DFT results

AlMn₅ (Cmmm, no. 65) by PET-OMat-S (machine-learned potential) -> lowest ω_opt(Γ) (< 0 if imaginary) 170.3 cm-1
Co₂Ni₃Pt₂ (R3m, no. 160) by MACE-MPA-0 (machine-learned potential) -> lowest ω_opt(Γ) (< 0 if imaginary) 45.35 cm-1
GaPd₅Zr (P4/mmm, no. 123) by PET-OMat-S (machine-learned potential) -> lowest ω_opt(Γ) (< 0 if imaginary) 101.3 cm-1
N₆ScTi₅ (C2/m, no. 12) by GFN1-xTB (tight binding) -> lowest ω_opt(Γ) (< 0 if imaginary) 134.6 cm-1
ordered Ba₀.₅Sr₁.₅Cd₂Bi₂S (Amm2, no. 38) by SevenNet-l3i5 (machine-learned potential) -> lowest ω_opt(Γ) (< 0 if imaginary) -67.01 cm-1
C₁₀H₆O₆ (C2/c, no. 15), at 1 GPa by PET-OMAD-S+D3(BJ) (machine-learned potential) -> lowest ω_opt(Γ) (< 0 if imaginary) 62.39 cm-1
elemental chlorine (Cmce, no. 64) by HSE06+D3 -> lowest ω_opt(Γ) (< 0 if imaginary) 27.47 cm-1
Zr8V (I4/mmm) by MACE-MPA-0 (machine-learned potential) (remark: not the ground state) -> lowest ω_opt(Γ) (< 0 if imaginary) -48.64 cm-1
Bi₂CdPb₂ (I4/mmm, no. 139) by PET-OMAD-S (machine-learned potential) -> lowest ω_opt(Γ) (< 0 if imaginary) 15.85 cm-1
Au₃Cu₂ (R-3m, no. 166) by MACE-MPA-0 (machine-learned potential) -> lowest ω_opt(Γ) (< 0 if imaginary) 29.71 cm-1
La₂O₆SnSr (R3, no. 146) by MACE-MPA-0 (machine-learned potential) -> lowest ω_opt(Γ) (< 0 if imaginary) 102.4 cm-1
C₅H₅Br₂N (Pca2₁, no. 29), at 4.5 GPa by rVV10 -> lowest ω_opt(Γ) (< 0 if imaginary) 13.10 cm-1
FeTi₅ (Cmmm, no. 65) by GGA-PBEsol -> lowest ω_opt(Γ) (< 0 if imaginary) 106.1 cm-1
ordered Ga₀.₄Al₀.₆As (Cm, no. 8) by GFN1-xTB (tight binding) -> lowest ω_opt(Γ) (< 0 if imaginary) 54.20 cm-1
CdHg₄SnTe₈Zn₂ (Cm, no. 8) by PET-OMat-S (machine-learned potential) -> lowest ω_opt(Γ) (< 0 if imaginary) 11.75 cm-1
HfAu5Zn4 (P4/mmm) by MACE-MPA-0 (machine-learned potential) -> lowest ω_opt(Γ) (< 0 if imaginary) 32.87 cm-1
AgW₂ (Fmmm, no. 69) by EAM (force field) -> lowest ω_opt(Γ) (< 0 if imaginary) 54.18 cm-1
LiAlSnPbO6 (R3) by MACE-MPA-0 (machine-learned potential) -> lowest ω_opt(Γ) (< 0 if imaginary) 151.9 cm-1
Sr2LiAl7 (P-4m2) by GGA-PBEsol -> lowest ω_opt(Γ) (< 0 if imaginary) 72.57 cm-1
LaRhTl4Si2 (P4/mmm) by HSE06 -> lowest ω_opt(Γ) (< 0 if imaginary) 31.53 cm-1
Hf6Sb2As (P-62m) by GGA-PBEsol -> lowest ω_opt(Γ) (< 0 if imaginary) -32.44 cm-1
rubidium azide (R-3m, no. 166) by MACE-MPA-0 (machine-learned potential) -> lowest ω_opt(Γ) (< 0 if imaginary) 123.3 cm-1
F₆LiNRb₂ (Fm-3m, no. 225) by PET-MAD-S 1.6 (machine-learned potential) -> lowest ω_opt(Γ) (< 0 if imaginary) -337.7 cm-1
AgAuIn₆Ti₈ (I4/mmm, no. 139) by MACE-MPA-0 (machine-learned potential) -> lowest ω_opt(Γ) (< 0 if imaginary) 53.42 cm-1